Simulation summary

When one Ar atom in amorphous TiSi2O6 (at one cell's bottleneck, in a ring of 2 Ti, 4 Si and 6 O atoms, centred 1.86 Å from the nearest atom of the undisturbed glass, closest contact Ar to O 2.66 Å) is calculated with rev-vdW-DF2 on r2SCAN+rVV10 geometries (remark: not checked against measurements; a learned potential made the glass), the permeation barrier (highest point on the lowest-barrier path through the glass, relative to the free gas) is 1.39 eV and the activation energy for diffusion, from the most stable site to the top of the easiest path through the glass is 1.60 eV.
We ran r2SCAN on W on Ga's site with added H near the interface of amorphous Al2O3 on β-Ga2O3(-201) (interface 1, 7.0 Å deep in β-Ga2O3) (remark: one site in one model; the passivant doesn't stay bonded at the defect; its depth differs with its charge; not checked against measurements) and found that its binding energy (positive if bound) relative to interstitial H 4.3 Å into the β-Ga2O3 (Fermi level at the VBM of β-Ga2O3) is -1.02 eV and its binding energy (positive if bound) relative to interstitial H 4.3 Å into the β-Ga2O3 (Fermi level at the CBM of β-Ga2O3) is -0.15 eV.
When a Zn atom (with a share of the trapped electrons; neighbours O at 1.97, 2.06 and 2.17 Å; nearest metal Zn at 2.51 Å; 3.75 Å from the defect) at interstitial H (charge -1; as a hydroxyl; nearest metals Zn at 2.3 Å, Zn at 2.3 Å, Zn at 2.6 Å, Zn at 2.7 Å and In at 2.8 Å) in amorphous In-Ga-Zn-O (In:Ga:Zn = 1:3:6) is calculated with r2SCAN (remark: such values missed their lab check; a learned potential made the glass; metals trap two of the electrons, and in HSE06 such forms are almost never as stable as charge +1; the sign means little, as η is near 1), the ⁶⁷Zn NQCC (C_Q) is 26.6 MHz and the quadrupolar asymmetry is 0.89.
We ran r2SCAN on platinum interstitial at the 90° Shockley partial in silicon (No. 227) (Burgers vector 1/6⟨112⟩, line along ⟨110⟩, glide plane (111), core structure: glide set, with the single-period reconstruction, one defect per 15.4 Å of line) and found that its nearest-neighbor distance of Pt in bulk, q = 0 is 2.40 Å, its Löwdin charge of Pt in the bulk, charge state 0 is 0.32 e and its defect-induced volume change upon relaxation in the bulk, charge 0 is 14.0 Å³.
When SiF3 on Ru/Si-terminated RuSi(110) (CsCl type) with 12.3 F/nm² precoverage (0.97 nm² of surface per periodic cell) is calculated with r2SCAN+rVV10//rev-vdW-DF2 (remark: the same calculation in rev-vdW-DF2 missed its lab check on clean surfaces; the surface itself rearranges; the layer rearranges into a lower form than its reference; an adsorbed state may be short-lived; the layer has a lower arrangement that the search missed; may include a further rebuilding of the surface), the formation energy taking HF(g), SiH4(g) and H2(g) as reference states is -4.58 eV.
We ran PBEsol on HSE06 geometries on Pd on In's site in bixbyite In2O3 (Ia-3) (charge 0, spin 1/2, on the In site with 6 O at a mean 2.18 Å, about Ci symmetry, nucleus: O with 1 Pd at 2.06 Å and 3 In at 2.17 to 2.24 Å, 2.06 Å from the atom with the most spin, mean of 2 alike) and found that its isotropic hyperfine interaction with the oxygen-17 nucleus is -14.5 MHz, its anisotropic ¹⁷O hyperfine coupling constant b (A∥ = a + 2b) is -3.52 MHz, its ¹⁷O quadrupolar coupling constant C_Q is -4.18 MHz and its Voronoi atomic spin population ρ is 0.020 electrons.
When an O atom (bonded to 2 Si at 1.57 to 1.76 Å with an angle of 133°; 2.3 Å from the defect's centre; 5.0 Å into the amorphous SiO2 from the interface) at interstitial H (charge -1; 4.7 Å into the amorphous SiO2 from the interface) in a stack of layer of (001)-oriented m-HfO2 with an amorphous SiO2 underlayer is calculated with HSE06 (remark: one small model of the interface), the ground-state intrinsic atomic orbital (IAO) charge on the oxygen atom is -0.96 e.
We ran ωB97M-V//r2SCAN+rVV10 on SiMe3Cl adsorbed on AlN(0001), with three F for every four top Al atoms (coverage 1.00 per nm², reacted: split into SiC3H9 (on F) and Cl (on Al), 1 Si-Cl bond opened) (remark: not checked against measurements; the slab has an unscreened polarization field; other products may be lower) and found that its ΔE_ads, reactive, from the gas phase (exothermic < 0) is -2.06 eV.
When the band of the bend of OH bonded to two Al (the highest in wavenumber of 3 such; 2 modes per cell) at the reacting site after the step O-H* + (O)2HfCl2* → (O)3HfCl* + HCl (earlier: HfCl4 binds at O-H and loses Cl as HCl, then the grafted group loses Cl as HCl to another O-H) on hydroxylated alpha-Al2O3 (0001) carrying 15.3 × 10¹⁴ bridging OH/cm² (cell covering 1.4 square nanometres) is calculated with rev-vdW-DF2 (remark: not checked against measurements; the product may have lower forms), the out-of-plane IR intensity per cell is 5.9 km/mol.
When a substitutional Re impurity at the Pb site (Re_Pb) in antiferroelectric lead zirconate (4h Wyckoff site, 8 O neighbours, mean distance 2.73 Å) is calculated with HSE06, the d_NN(Re–O) at q = +5 is 1.68 Å, the off-center displacement of Re (charge state +5) is 0.52 Å, the d_NN(Re–O) at q = +4 is 1.68 Å, the off-center displacement of Re (charge state +4) is 0.52 Å, the d_NN(Re–O) at q = +3 is 1.92 Å and the off-center displacement of Re (charge state +3) is 0.77 Å.
When gaseous SnEt2Cl (name: chlorodiethyltin) is calculated with G0W0@ωB97X-D3(BJ)//ωB97X-D3(BJ) (remark: not checked against measurements), the E_B of occupied level 1 (numbered from the HOMO, degenerate levels grouped) is 8.0 eV, the E_B of occupied level 2 (numbered from the HOMO, degenerate levels grouped) is 9.5 eV, the E_B of occupied level 3 (numbered from the HOMO, degenerate levels grouped) is 9.9 eV, the E_B of occupied level 4 (numbered from the HOMO, degenerate levels grouped) is 11.2 eV, the E_B of occupied level 5 (numbered from the HOMO, degenerate levels grouped) is 11.4 eV and the E_B of occupied level 6 (numbered from the HOMO, degenerate levels grouped) is 12.9 eV.
We ran harmonic transition-state theory on optB88-vdW//rev-vdW-DF2 on the Si3H8* + I* → SiH3SiH2SiH2* + HI* step on Si-terminated NbSi2(10-12) bearing an I precoverage of 5.2 atoms per nm² (1.53 nm² of surface per periodic cell) (remark: the same calculation in rev-vdW-DF2 missed its lab check on clean surfaces' barriers; the layer rearranges into a higher form than its reference, and a lower one may exist; the barrier may be too high, as the path starts above the reactants' lowest state; the surface itself rearranges) and found that its base-10 logarithm of the per-site reverse rate constant in s⁻¹ at 300 °C and unit coverages is 1.0.